Pb3Se2Te (Immm), (100) surface, 8.9 Å film
functional: HSE06@PBE
electron affinity (EA): 3.62 eV

(100) tetragonal In<sub>2</sub>BP<sub>2</sub>As surface (I-4m2), thickness t = 5.7 Å
functional: PBE
work function φ: 4.76 eV

(11-20) trigonal MoSiC<sub>2</sub> surface (P3m1), thickness t = 6.2 Å
functional: r²SCAN
near-Fermi-level density of states (DOS, window half-width ≈ 0.2 eV): 0.284 states/eV per atom

MgV2O6 (C2/m)
functional: r²SCAN
closest atom–atom distance: 1.635 Å

NbWS3Se (P3m1), neutral H interstitial, 24-atom cell
functional: PBE+D3(BJ)
maximum atomic displacement in the host lattice: 0.040 Å

tetragonal BaCa<sub>2</sub>NSb (P4/mmm), O on the N site, 25% O-doped
functional: PBEsol
remark: doubtful
net spin magnetic moment per cell: 0.003 μB
maximum atom-resolved spin moment: 0.000 μB

(110) tetragonal ordered Ge<sub>0.5</sub>Si<sub>0.5</sub>O<sub>2</sub> surface (I4<sub>1</sub>md), thickness t = 4.3 Å
functional: PBEsol
mean nearest-neighbour (NN) spacing: 1.743 Å
slab thickness between the outermost nuclei: 4.015 Å
closest atom–atom distance: 1.705 Å

trigonal Si<sub>2</sub>CGe (P3m1)
functional: PBEsol
atomic volume: 15.5 Å3/atom

(010) monoclinic GaAlAsSb surface (Cm), thickness t = 4.2 Å
functional: PBE
γ<sub>surf</sub>: 0.41 J/m^2

(010) orthorhombic NbWMo<sub>2</sub> surface (Cmm2), thickness t = 6.8 Å
functional: PBE
mean nearest-neighbour (NN) spacing: 2.716 Å
slab thickness between the outermost nuclei: 4.675 Å
closest atom–atom distance: 2.671 Å

Sc3AlN4 (C2/m), (010) surface, 6.2 Å film
functional: r²SCAN
remark: doubtful: the cells may differ in a second way, such as a distortion that only some of them made, so their differences needn't come from the stated change
γ<sub>surf</sub>: 2.62 J/m^2

trigonal MgCdZn<sub>2</sub>S<sub>4</sub> (P3m1)
functional: PBE
hole conductivity effective mass (directional harmonic mean): 0.536 mₑ

orthorhombic W<sub>2</sub>MoGe<sub>2</sub>Si<sub>4</sub> (Imm2)
functional: PET-OMAD-S (machine-learned potential)
ΔH<sub>f</sub>: -0.35 eV per atom

(10-10) AlN surface, thickness t = 8.1 Å
functional: PBE+D3(BJ)
electron affinity (EA): 3.15 eV
experimental value: AlN (P63mc): electron affinity 1.9 eV

monoclinic ordered Ta<sub>0.5</sub>Nb<sub>0.5</sub>C (C2/m)
functional: PET-OMat-S (machine-learned potential)
atomic volume: 11.3 Å3/atom

monoclinic GeSi<sub>2</sub>N<sub>4</sub> (P2<sub>1</sub>/m), Sb on the Si site (site 1 of 2), 12.5% Sb-doped
functional: PBEsol
lattice constant a: 7.891 Å
lattice constant b: 3.046 Å
unit-cell parameter c: 7.856 Å
average bond length at the dopant site (4 nearest neighbors): 2.019 Å